GaIn$_2$Sb$_3$ (P3m1) by RPBE (remark: doubtful) → electronic density of states near the Fermi level (within about 0.2 eV) 0.028 states/eV per atom
zirconium germanate (Cmmm) by PW91 → m$_e$* 0.38 mₑ
W$_6$Ta (C2/m), -3.6% biaxial strain in the (001) plane by GGA-PBE (remark: doubtful: the k-mesh, or the interpolation on it, may be too coarse) → electronic density of states near the Fermi level (within about 0.2 eV) 0.405 states/eV per atom
GeSi2 (P-3m1) by GGA-PBEsol → lowest optical phonon frequency at Γ (imaginary shown as negative) 70.20 cm-1